When HgZn3Se2Te2 (Pm) is calculated with AM05, the atomic volume is 27.6 Å³/atom.

When Hg3Mg5S5Se3 (P3m1) is calculated with PET-MAD-S 1.6 (machine-learned potential), the lowest zone-center optical phonon frequency (negative if imaginary) is 16.45 cm^-1.